r2SCAN predicts that Sr2RhCuAl4 (Amm2) has a lightness (L*) of 73, a redness (a*) of 12, a b* of 3 and a CIELAB chroma C* of 12.
r2SCAN predicts that B1 Ir1 Rh1 (#11) has a lightness (L*) of 82, a redness (a*) of -1, a b* of 8 and a CIELAB chroma C* of 8.
r2SCAN gives Ag2 Au1 Zn3 (#69) a lightness (L*) of 89, a redness (a*) of 3, a b* of 6 and a CIELAB chroma C* of 7.
r2SCAN predicts that Mg2 Pd8 Sn1 (#12) has a lightness (L*) of 81, a redness (a*) of 0.00, a b* of 4 and a CIELAB chroma C* of 4.